MS2 run on body-centered cubic Na finished: longitudinal velocity of sound = 3.36 km s⁻¹, Debye temperature θ_D = 154 K; vs experiment: longitudinal speed of sound 3310 m/s (bcc), Debye temperature 158 K (low-temperature value)
vdW-DF2 run on K (space group Im-3m) finished: longitudinal velocity of sound = 2.43 km s⁻¹, shear wave velocity = 1.12 km s⁻¹, Debye temperature θ_D = 83.8 K; vs experiment: longitudinal speed of sound 2600 m/s (bcc, 293 K), transverse speed of sound 1230 m/s, or 1.23 km/s (bcc), Debye temperature 100 K (approximate value)